Compound, Case, Theory, Remark, Result
amorphous HfO2 with 6.7 OH per nm², "H2 adsorbed on a full inhibitor layer of acetic acid (bound by AcOH + OH* → C2H3O2* + H2O; 6.7 per nm²), 1.19 nm² cell", transition-state theory on optB88-vdW//r²SCAN+rVV10, r2SCAN+rVV10 missed its lab check on layers' densities and losses; one patch of a glass that a learned potential made, "Ea(molecular desorption, 250 °C) in the Arrhenius rate law 0.04 eV; base-10 logarithm of the rate constant for desorption of the intact molecule in s⁻¹ at 150 °C 12.0; base-10 logarithm of the rate constant for desorption of the intact molecule in s⁻¹ at 250 °C 12.1; base-10 logarithm of the rate constant for desorption of the intact molecule in s⁻¹ at 350 °C 12.2; base-10 logarithm of the rate constant for desorption of the intact molecule in s⁻¹ at 450 °C 12.2"
pristine W(110), "bis(ethylcyclopentadienyl)ruthenium adsorbed on a full inhibitor layer of butanal (bound by butanal → C4H7O* + ½ H2; 4.0 per nm²), less one molecule per cell,, surface cell area 1.48 nm²", transition-state theory on optB88-vdW//r²SCAN+rVV10, not checked against measurements; with estimated vibrations, "Ea(molecular desorption, 250 °C) in the Arrhenius rate law 0.99 eV; base-10 logarithm of the rate constant for desorption of the intact molecule in s⁻¹ at 150 °C 6.4; base-10 logarithm of the rate constant for desorption of the intact molecule in s⁻¹ at 250 °C 8.7; base-10 logarithm of the rate constant for desorption of the intact molecule in s⁻¹ at 350 °C 10.2"
amorphous SiO2 with 4.1 OH per nm², "tricarbonyl(trimethylenemethane)ruthenium adsorbed on a full inhibitor layer of butanoic acid (bound by nPrCOOH + OH* → C4H7O2* + H2O; 3.4 per nm²), less one molecule per cell,, 1.45 nm² cell", transition-state theory on r²SCAN+rVV10, not checked against measurements; one patch of a glass that a learned potential made; the slab has a lower form; with estimated vibrations, "Ea(molecular desorption, 250 °C) in the Arrhenius rate law 0.51 eV; base-10 logarithm of the Arrhenius A factor for non-dissociative desorption in s⁻¹ at 250 °C 17.6; base-10 logarithm of the rate constant for desorption of the intact molecule in s⁻¹ at 150 °C 11.4; base-10 logarithm of the rate constant for desorption of the intact molecule in s⁻¹ at 250 °C 12.6"
a-Al₂O₃ (7.2 OH/nm²), "tricarbonyl(cycloheptatriene)molybdenum adsorbed on a full inhibitor layer of aniline (bound by aniline + OH* → C6H6N* + H2O; 4.5 per nm²), less one molecule per cell,, surface cell area 1.11 nm²", transition-state theory on HSE06-D3(BJ)//r²SCAN+rVV10, not checked against measurements; one patch of a glass that a learned potential made; the slab has a lower form; with estimated vibrations, "Ea(molecular desorption, 250 °C) in the Arrhenius rate law 0.63 eV; base-10 logarithm of the rate constant for desorption of the intact molecule in s⁻¹ at 150 °C 10.4; base-10 logarithm of the rate constant for desorption of the intact molecule in s⁻¹ at 250 °C 11.8; base-10 logarithm of the rate constant for desorption of the intact molecule in s⁻¹ at 350 °C 12.8"
β-Si₃N₄(0001) with surface group densities of 6.0 nm⁻² (OH) and 6.0 nm⁻² (NH), "Mo(C6H6)2 adsorbed, surface cell area 1.50 nm²", transition-state theory on HSE06-D3(BJ)//r²SCAN+rVV10, not checked against measurements; a structure isn't fully relaxed; the slab has a lower form, "Ea(molecular desorption, 250 °C) in the Arrhenius rate law 0.63 eV; base-10 logarithm of the rate constant for desorption of the intact molecule in s⁻¹ at 150 °C 9.1; base-10 logarithm of the rate constant for desorption of the intact molecule in s⁻¹ at 250 °C 10.6; base-10 logarithm of the rate constant for desorption of the intact molecule in s⁻¹ at 350 °C 11.5; base-10 logarithm of the rate constant for desorption of the intact molecule in s⁻¹ at 450 °C 12.2"
bare Ru(0001), "bis(cyclopentadienyl)ruthenium adsorbed on a full inhibitor layer of butanethiol (bound by BuSH → C4H9S* + ½ H2; 5.7 per nm²), less one molecule per cell,, 1.57 nm² cell", transition-state theory on optB88-vdW//r²SCAN+rVV10, not checked against measurements; with estimated vibrations, "Ea(molecular desorption, 250 °C) in the Arrhenius rate law 0.56 eV; base-10 logarithm of the rate constant for desorption of the intact molecule in s⁻¹ at 150 °C 9.6; base-10 logarithm of the rate constant for desorption of the intact molecule in s⁻¹ at 250 °C 10.9; base-10 logarithm of the rate constant for desorption of the intact molecule in s⁻¹ at 350 °C 11.8"